DFT results

MGGAC predicts that BaPb2 (P-3m1) has a calculated band gap of 0.00 eV. r2SCAN+D3(BJ) predicts that B2PAs (I-42d, No. 122) (-4.5% uniaxial strain along [110], other dimensions held) has a calculated band gap of 0.89 eV.